Computed values

Li2In2STe3 (C2), neutral S-on-Te antisite (site 1 of 2), 32-atom cell, from the pure elements / HSE / energy of formation -0.37 eV
Y8C4Bi (C2/m), neutral C vacancy (site 1 of 2), 26-atom cell, chemical potentials of the pure elements / r²SCAN / energy of formation 1.42 eV
ScIn7N8 (C2/m), neutral Li at an interstitial site, 32-atom cell, chemical potentials of the pure elements / HSE (remark: doubtful: it includes the strain energy of another functional's geometry) / energy of formation 2.66 eV
RuRh7 (Fm-3m), neutral Ru-on-Rh antisite (next to 12 Rh), 32-atom cell, Rh-rich / GGA-PBEsol / energy of formation -0.16 eV
Sc3HfPt12 (P4/mmm), neutral Sc vacancy (site 1 of 2), 32-atom cell, chemical potentials of the pure elements / rMS-RPBEl (remark: doubtful: it includes the strain energy of another functional's geometry) / energy of formation 5.78 eV
Sc3S2 (R-3m), neutral Ar at an interstitial site, Sc-rich limit, 35-atom supercell / vdW-DF3-opt2 (remark: doubtful: it includes the strain energy of another functional's geometry) / energy of formation 3.44 eV
Sr2Pt3AuSi4 (P-4m2), neutral Au vacancy, 40-atom cell, chemical potentials of the pure elements / PET-OMat-S (machine-learned potential) / energy of formation 1.03 eV
Ta2NbSi3C6 (P3m1), neutral Nb antisite on the Si site (site 1 of 3), 36-atom cell, chemical potentials of the pure elements / OFR2 (remark: doubtful: it includes the strain energy of another functional's geometry) / energy of formation 0.81 eV
Ni3Cu2Al (P-3), neutral Ni antisite on the Al site, 36-atom cell, chemical potentials of the pure elements / HSE (remark: doubtful: it includes the strain energy of another functional's geometry) / energy of formation 0.38 eV
La2Ni4AuSb3 (P-4m2), neutral Ni vacancy (site 1 of 3), 30-atom cell, chemical potentials of the pure elements / MACE-MPA-0 (machine-learned potential) / energy of formation 0.38 eV
BaAuAl6 (P4/mmm), neutral Al vacancy (9-fold site), 32-atom cell, chemical potentials of the pure elements / PET-OMAD-S (machine-learned potential) / energy of formation 1.36 eV
In2Te (P-3m1), neutral In-on-Te antisite, 54-atom cell, In-rich / r2SCAN+SOC (remark: doubtful: it includes the strain energy of another functional's geometry) / energy of formation 0.39 eV
HgTeSe2 (C2/m), neutral Te-on-Hg antisite, 36-atom cell, from the pure elements / PET-OMat-S+D3(BJ) (machine-learned potential) / energy of formation 0.82 eV
Ta2NbC3 (P-3m1), neutral C vacancy (site 3 of 3), 48-atom cell, chemical potentials of the pure elements / SG4 (remark: doubtful: it includes the strain energy of another functional's geometry) / energy of formation 0.57 eV
SrAg2BiF8 (P-1), neutral Ag vacancy, 36-atom cell, from the pure elements / r²SCAN / energy of formation 2.05 eV
Cd4SSe3 (Amm2), neutral S self-interstitial, 32-atom cell, chemical potentials of the pure elements / GGA-PBEsol / energy of formation 1.20 eV